First-principles data

Within PET-OMat-S (machine-learned potential), HfN$_2$Nb (#187) ((1+1) SL) is found to have an elastic Debye temperature of 544.6 K.

Mg2HfO4 (C2/m) (-1.5% biaxial strain in the (100) plane) was studied in PBEsol (remark: without LO-TO splitting), where its top optical phonon equals 731 cm⁻¹.

Ag$_2$MnS$_3$SeSi (#8) was studied in PBEsol+SOC, where its net moment equals 0.62 μB per atom.

Within rMS-RPBEl, AuLaSe$_2$ (#12) (biaxial ε$_∥$ = -1%, (001) plane) is found to have an energy relative to the unstrained cell of 1.041 meV/atom and a mean in-plane stress, positive in tension of -0.488 GPa.

rhombohedral perovskite GaLaO$_3$ (biaxial ε$_∥$ = +2.4%, (0001) plane) was studied in PBEsol (remark: without LO-TO splitting), where its top optical phonon equals 651 cm⁻¹.

Within HSE06, IrMg$_2$Si$_2$ (#127) is found to have a density of states within about 0.2 eV of the Fermi level of 0.117 states/eV per atom.

Within MACE-MPA-0 (machine-learned potential), BaBi$_2$Mn$_2$ (#139) (at a pressure of 0.5 GPa) is found to have a volume of 27.6 Å³ per atom.

AgAlZr$_2$ (#139) was studied in AM05 (remark: without LO-TO splitting), where its top optical phonon equals 307 cm⁻¹.

Within PET-MAD-S 1.6+D3(BJ) (machine-learned potential), Cl$_2$FrK (#166) is found to have a lowest optical phonon at the zone centre (negative if imaginary) of 49.47 cm⁻¹.

In2Al3As2Sb3 (R3m) was studied in PBEsol (remark: without LO-TO splitting), where its top optical phonon equals 347 cm⁻¹.

Within HSE03, AsNb$_3$P$_3$Ta (#8) is found to have a density of states within about 0.4 eV of the Fermi level of 0.165 states/eV per atom and an energy of mixing from Nb4AsP3 and Ta4AsP3 in the Cm structure of -0.147 meV/atom.

FeB-type SiTi (#62) (biaxial ε$_∥$ = +0.8%, (100) plane) was studied in r2SCAN, where its density of states within about 0.2 eV of the Fermi level equals 0.279 states/eV per atom, its energy relative to the unstrained cell equals 1.797 meV/atom and its mean in-plane stress, positive in tension equals 2.398 GPa.